Computed values

1. the reaction H2* + F* → HF* + H* on Al/Ir-terminated IrAl(110): harmonic transition-state theory on rev-vdW-DF2 (remark: this method missed its lab check on barriers; only an estimate, as no saddle converged) log10 of the forward rate constant in s⁻¹ (200 °C, per site at unit coverages) 10.4, log10 of the forward rate constant in s⁻¹ (300 °C, per site at unit coverages) 10.5, log10 of the forward rate constant in s⁻¹ (400 °C, per site at unit coverages) 10.5, log10 of the backward rate constant in s⁻¹ (300 °C, per site at unit coverages) 11.2
2. reaction Ti(CH3)CpCl2* → TiCpCl2* + CH3* on Al-terminated γ-TiAl(110): harmonic transition-state theory on r2SCAN+rVV10//rev-vdW-DF2 (remark: the same calculation in rev-vdW-DF2 missed its lab check on barriers; the barrier may be far too high, as the path may not begin at the reactant's lowest pose; DFT didn't follow the whole path; the slab's lower magnetic state isn't used) log10 of the forward rate constant in s⁻¹ (200 °C) 6.1, log10 of the forward rate constant in s⁻¹ (300 °C) 7.3, log10 of the forward rate constant in s⁻¹ (400 °C) 8.1
3. reaction Ru(C6H6)(chd)* + O* → Ru(chd)* + cyclo[CH(O)CHCHCHCHCH]* on Ru(10-15), chd: 1,3-cyclohexadiene: harmonic transition-state theory on r2SCAN+rVV10//rev-vdW-DF2 (remark: the same calculation in rev-vdW-DF2 missed its lab check on barriers; an earlier saddle may be higher) log10 of the forward rate constant in s⁻¹ (200 °C, per site at unit coverages) -13.4, log10 of the forward rate constant in s⁻¹ (300 °C, per site at unit coverages) -8.7, log10 of the forward rate constant in s⁻¹ (400 °C, per site at unit coverages) -5.5, log10 of the backward rate constant in s⁻¹ (300 °C, per site at unit coverages) -12.7
4. Ti(CH2)(CH3)(a) → Ti(CH3)(a) + CH2(a) on the Si-terminated (111) surface of TiSi2 with the C54 structure: harmonic transition-state theory on RPBE//rev-vdW-DF2 log10 of the forward rate constant in s⁻¹ (200 °C) 8.7, log10 of the forward rate constant in s⁻¹ (300 °C) 9.6, log10 of the forward rate constant in s⁻¹ (400 °C) 10.2, log10 of the backward rate constant in s⁻¹ (300 °C, per site at unit coverages) 7.8
5. Ti(HI)NI* dissociation into TiNI* and HI* on the N/Ti-terminated TiN(100) surface: harmonic transition-state theory on rev-vdW-DF2 (remark: this method missed its lab check on barriers) log10 of the forward rate constant in s⁻¹ (200 °C) 8.3, log10 of the forward rate constant in s⁻¹ (300 °C) 9.1, log10 of the forward rate constant in s⁻¹ (400 °C) 9.6, log10 of the backward rate constant in s⁻¹ (300 °C, per site at unit coverages) 12.5
6. CCHCHC* + O* -> CCHCC* + OH* on Co (0001): harmonic transition-state theory on optB88-vdW//rev-vdW-DF2 (remark: the same calculation in rev-vdW-DF2 missed its lab check on barriers) log10 of the forward rate constant in s⁻¹ (200 °C, per site at unit coverages) -5.2, log10 of the forward rate constant in s⁻¹ (300 °C, per site at unit coverages) -2.0, log10 of the forward rate constant in s⁻¹ (400 °C, per site at unit coverages) 0.3, log10 of the backward rate constant in s⁻¹ (300 °C, per site at unit coverages) 3.6
7. dissociation of adsorbed SiH3I into SiH2I* and H* on Si-terminated NiSi2(111): harmonic transition-state theory on RPBE//rev-vdW-DF2 (remark: the reactant is unbound in this method, so this means little) log10 of the forward rate constant in s⁻¹ (200 °C) 6.6, log10 of the forward rate constant in s⁻¹ (300 °C) 7.6, log10 of the forward rate constant in s⁻¹ (400 °C) 8.2
8. dissociation of adsorbed HCHO into HCO* and H* on Al-terminated Al3Ti(110): harmonic transition-state theory on optB88-vdW//rev-vdW-DF2 (remark: the same calculation in rev-vdW-DF2 missed its lab check on barriers) log10 of the forward rate constant in s⁻¹ (200 °C) 5.1, log10 of the forward rate constant in s⁻¹ (300 °C) 6.5, log10 of the forward rate constant in s⁻¹ (400 °C) 7.6, log10 of the backward rate constant in s⁻¹ (300 °C, per site at unit coverages) 9.8, log10 of the reaction probability per collision from the gas (300 °C) 0.0
9. reaction Ir(Cp)* + O* → Ir(cyclo[CCHCHCHCH])* + OH* on Ir(111): harmonic transition-state theory on optB88-vdW//rev-vdW-DF2 (remark: the same calculation in rev-vdW-DF2 missed its lab check on barriers) log10 of the forward rate constant in s⁻¹ (200 °C, per site at unit coverages) -7.0, log10 of the forward rate constant in s⁻¹ (300 °C, per site at unit coverages) -3.6, log10 of the forward rate constant in s⁻¹ (400 °C, per site at unit coverages) -1.2, log10 of the backward rate constant in s⁻¹ (300 °C, per site at unit coverages) 6.2
10. CH3C(CH3)NCCH2* dissociation into CH3C(CH3)NC* and CH2* on the Ni/Si-terminated NiSi(111) surface: harmonic transition-state theory on rev-vdW-DF2 (remark: this method missed its lab check on barriers) log10 of the forward rate constant in s⁻¹ (200 °C) 5.6, log10 of the forward rate constant in s⁻¹ (300 °C) 7.0, log10 of the forward rate constant in s⁻¹ (400 °C) 7.9, log10 of the backward rate constant in s⁻¹ (300 °C, per site at unit coverages) 3.7
11. surface reaction CNH2(ads) → NH2(ads) + C(ads) on Si-terminated MnP-type RhSi(011) (indexed with b < a < c): harmonic transition-state theory on optB88-vdW//rev-vdW-DF2 (remark: the same calculation in rev-vdW-DF2 missed its lab check on barriers) log10 of the forward rate constant in s⁻¹ (200 °C) -1.2, log10 of the forward rate constant in s⁻¹ (300 °C) 1.3, log10 of the forward rate constant in s⁻¹ (400 °C) 3.0, log10 of the backward rate constant in s⁻¹ (300 °C, per site at unit coverages) -0.1
12. dissociation of adsorbed SiFI3 into SiFI2* and I* on Si-terminated TaSi2(10-12): harmonic transition-state theory on RPBE//rev-vdW-DF2 (remark: the reactant is unbound in this method, so this means little) log10 of the forward rate constant in s⁻¹ (200 °C) 9.6, log10 of the forward rate constant in s⁻¹ (300 °C) 10.1, log10 of the forward rate constant in s⁻¹ (400 °C) 10.5